Calculated properties

amorphous InGaZnO4, O atom (bonded to 1 In and 3 Zn; to 1 In and 2 Zn without the defect; 2.89 Å from the defect) at interstitial H (charge -1; as a hydroxyl; nearest metals Zn at 2.2 Å, Zn at 2.4 Å, In at 2.8 Å, Ga at 2.9 Å and Zn at 3.1 Å); DFT-r2SCAN (remark: not checked against measurements; a learned potential made the glass; metals trap two of the electrons, and in HSE06 such forms are almost never as stable as charge +1; includes a lasting rearrangement of the glass; without the cell's charged background, about 0.2 eV higher per unit of positive charge; with the core hole its sign may differ); O 1s BE shift (initial state only) vs. mean O BE of the defect-free film: -0.81 eV; defect-induced initial-state shift in the O 1s binding energy of the same atom: -0.07 eV
one Ag atom on free-standing pristine monolayer 1H-MoSe2; RPBE on r2SCAN+rVV10 geometries (remark: the same calculation in r2SCAN+rVV10 missed its lab check); adsorption energy at the most stable site, relative to the isolated atom (positive = bound): 0.16 eV; saddle-point energy for permeation relative to the free atom: 4.57 eV